Simulation summary

Compound & Symmetry & Theory & Volume per atom [A^3/atom] \\
\hline
Ca6In2NF & Fm-3m, cubic & r2SCAN meta-GGA & 24.1 \\
HoCo2P2 & I4/mmm & r2SCAN meta-GGA & 13.5 \\
Yb-Hg-In compound YbHg2In & Fm-3m, cubic & r2SCAN+rVV10 & 23.0 \\
rhodium vanadate & C2/m, monoclinic & r2SCAN+U & 12.2 \\